Computed values

alpha-quartz SiO2 in P3221, B on Si's site, charge 0, spin 1/2, about C1 symmetry, nucleus: O with 2 Si at 1.60 to 1.62 Å, 2.59 Å from the atom with the most spin
functional: PBEsol on HSE06 geometries
¹⁷O Fermi contact term: -0.03 MHz
¹⁷O anisotropic HFCC A_aniso (A∥ = A_iso + 2A_aniso): -13.9 MHz
nuclear quadrupole coupling constant of ¹⁷O: -4.77 MHz
spin-up minus spin-down electron count in the atom's Voronoi cell: 0.081 electrons